DFT results

NbWSe2Te2 (P3m1), Br-for-Te substitution (site 1 of 4), site fraction 1/12; MACE-MPA-0 (machine-learned potential) (remark: doubtful: it includes the strain energy of another functional's geometry); substitution energy E_sub 0.4 eV